{"compound": "Cd₇STe₆", "space_group": "R3m", "method": "HSE06", "calculated band gap [eV]": 1.2}
{"compound": "VBaAs₂O₈", "space_group": "C2/m", "system": "biaxially strained by +1% in the (001) plane", "method": "HSE06", "calculated band gap [eV]": 2.8}
{"compound": "Hg₂Mg₂SSe₃", "space_group": "P3m1", "system": "using the Mg₂Cd₂SSe₃ cell parameters", "method": "HSE12", "calculated band gap [eV]": 1.3}
{"compound": "HgMgSi₂As₄", "space_group": "C2", "method": "N12-SX", "calculated band gap [eV]": 1.6}